Calculated properties

Calculations on NiPtBa₂Se₆ (space group Fm3̄m, no. 225) with SCAN yield a DOS within ~0.2 eV of E_F of 0.843 states/eV per atom. With HSE06 hybrid DFT, we obtain for Sn₂InPd₃ (space group P6̄m2, no. 187) (at 1 gigapascals) a DOS within ~0.2 eV of E_F of 0.298 states/eV per atom. With HSE06 hybrid DFT, we obtain for Sn₂Cu₃Sb (space group P4/mmm, no. 123) (remark: doubtful) a DOS within ~0.2 eV of E_F of 0.321 states/eV per atom. With r2SCAN meta-GGA, we obtain for Pd₂Pt₅W (space group Fmmm, no. 69) a DOS within ~0.2 eV of E_F of 0.809 states/eV per atom. Calculations on Ni3Al5 (space group C2/m) with optPBE-vdW yield a DOS within ~0.2 eV of E_F of 0.344 states/eV per atom. Calculations on V₄N (space group Pm3̄m, no. 221) with HSE06 hybrid DFT yield a DOS within ~0.2 eV of E_F of 0.729 states/eV per atom, a second-order elastic constant C11 of 110.6 GPa, a second-order elastic constant C12 of 340.1 GPa and a second-order elastic constant C44 of -267.6 GPa. With WC, we obtain for AlCr₄W (space group F4̄3m, no. 216) a DOS within ~0.2 eV of E_F of 0.595 states/eV per atom. With rev-vdW-DF2, we obtain for Ir₂Se₃ (iridium(III) selenide) (space group R3̄m, no. 166) a DOS within ~0.2 eV of E_F of 0.781 states/eV per atom. Calculations on TiTaSe₄ (space group P3̄m1, no. 164) with r2SCAN meta-GGA yield a DOS within ~0.2 eV of E_F of 0.434 states/eV per atom. Calculations on MgAu2Ga (space group Fm-3m) (+0.8% biaxial strain in the (001) plane) with mBEEF yield a DOS within ~0.2 eV of E_F of 0.258 states/eV per atom and an average Fermi velocity of 12.33 10⁵ m/s. Calculations on Mo₅Ti₃ (space group Cmmm, no. 65) with optB88-vdW yield a DOS within ~0.2 eV of E_F of 1.322 states/eV per atom. With LDA (VWN), we obtain for CuHg₇ (space group I4/mmm, no. 139) a DOS within ~0.2 eV of E_F of 0.336 states/eV per atom. Calculations on AlGa₆Mg (space group P4/mmm, no. 123) (at 10 gigapascals) with MS2 yield a DOS within ~0.2 eV of E_F of 0.341 states/eV per atom. Calculations on VHf₂ (space group C2/m, no. 12) with HSE12s yield a DOS within ~0.2 eV of E_F of 0.893 states/eV per atom. Calculations on AlZnZr₂ (space group Pmmm, no. 47) with GGA-PBEsol yield a DOS within ~0.2 eV of E_F of 0.701 states/eV per atom, an average Fermi velocity of 3.570 10⁵ m/s, an isotropic shear modulus μ (Hill approximation) of 44.60 GPa, a VRH-averaged elastic modulus E of 117.9 GPa, a Poisson's ratio (Hill) of 0.322 and a polycrystalline longitudinal sound velocity of 5.211 km s⁻¹. With GFN1-xTB (tight binding), we obtain for SbB3P3As (space group Cm) a DOS within ~0.2 eV of E_F of 0.200 states/eV per atom. Calculations on CuFeTa₂ (space group P4/mmm, no. 123) with AM05 yield a DOS within ~0.2 eV of E_F of 0.676 states/eV per atom, an average Fermi velocity of 2.963 10⁵ m/s, a spin polarization around the Fermi energy of 41.09 % and a maximum local spin moment of 1.074 μB. With DFT-LDA, we obtain for NiIrZr₂ (space group Amm2, no. 38) (at the lattice parameters of Zr₂CoNi) a DOS within ~0.2 eV of E_F of 0.709 states/eV per atom and an average Fermi velocity of 3.592 10⁵ m/s. With r2SCAN+SOC, we obtain for Pd5Al (space group Cmmm) (remark: doubtful: the average over energy may be far from the value at the Fermi level itself, and can even change the other way) a DOS within ~0.2 eV of E_F of 0.809 states/eV per atom. With r2SCAN+rVV10, we obtain for InCu₄Co (space group F4̄3m, no. 216) (remark: doubtful: the average over energy may be far from the value at the Fermi level itself, and can even change the other way) a DOS within ~0.2 eV of E_F of 0.984 states/eV per atom. With HSE06 hybrid DFT, we obtain for PtPdCdGe₂ (space group I4̄m2, no. 119) a DOS within ~0.2 eV of E_F of 0.286 states/eV per atom. Calculations on CrTiAs₂ (space group Pmc2₁, no. 26) with BLYP yield a DOS within ~0.2 eV of E_F of 0.746 states/eV per atom, a spin polarization around the Fermi energy of -11.51 % and a maximum local spin moment of 2.139 μB. Calculations on La2Co2Pb (space group R-3m) with rev-vdW-DF2 yield a DOS within ~0.2 eV of E_F of 1.020 states/eV per atom. Calculations on IrCu2Al4 (space group Cmmm) (at 3 GPa) with v2-sregTM yield a DOS within ~0.2 eV of E_F of 0.242 states/eV per atom. Calculations on MoCr4Al (space group F-43m) (+0.75% uniaxial strain along [110]) with r2SCAN meta-GGA yield a DOS within ~0.2 eV of E_F of 0.549 states/eV per atom, a ΔE vs. the undeformed cell of 0.647 meV/atom and a uniaxial normal stress (compression negative) of 2.113 GPa. Calculations on Fe₆MnGe (space group P6̄m2, no. 187) (+1.2% [112̄0] uniaxial strain) with GGA-PBEsol (remark: doubtful: the cells may differ in a second way, such as a distortion that only some of them made, so their differences needn't come from the stated change) yield a DOS within ~0.2 eV of E_F of 1.087 states/eV per atom. Calculations on AlInTi₂ (space group P4/mmm, no. 123) (-1.6% isotropic strain within the (100) plane) with r2SCAN meta-GGA yield a DOS within ~0.2 eV of E_F of 0.754 states/eV per atom, an average Fermi velocity of 3.311 10⁵ m/s, a ΔE vs. the undeformed cell of 7.104 meV/atom and a direction-averaged in-plane stress σ_ip (positive for tension) of -3.986 GPa. With vdW-DF3-opt2, we obtain for Au₂Nb (space group P6/mmm, no. 191) a DOS within ~0.2 eV of E_F of 0.337 states/eV per atom and an average Fermi velocity of 5.740 10⁵ m/s. Calculations on Al₂MoTi₃ (space group Cmmm, no. 65) (at the lattice parameters of Ti₃MoGa₂) with DFT-LDA yield a DOS within ~0.2 eV of E_F of 0.505 states/eV per atom. With mBEEF, we obtain for Ag₂Ca (space group Imma, no. 74) (+2% isotropic strain within the (001) plane) (remark: doubtful: the k-mesh, or the interpolation on it, may be too coarse) a DOS within ~0.2 eV of E_F of 0.380 states/eV per atom. With r2SCAN meta-GGA, we obtain for mitrofanovite Pt₃Te₄ a DOS within ~0.2 eV of E_F of 0.307 states/eV per atom. Calculations on Pd₂HfSe₆ (space group C2/m, no. 12) (-1% isotropic strain within the (010) plane) with r2SCAN-L yield a DOS within ~0.2 eV of E_F of 0.107 states/eV per atom.